Within r2SCAN meta-GGA, TaNb4C4 (I4/m) is found to have a net magnetic moment of 0.00 μB/atom.
Cu2GaAlO4 (P-3m1) was studied in HSE06 hybrid DFT, where its net magnetic moment equals 0.00 μB/atom.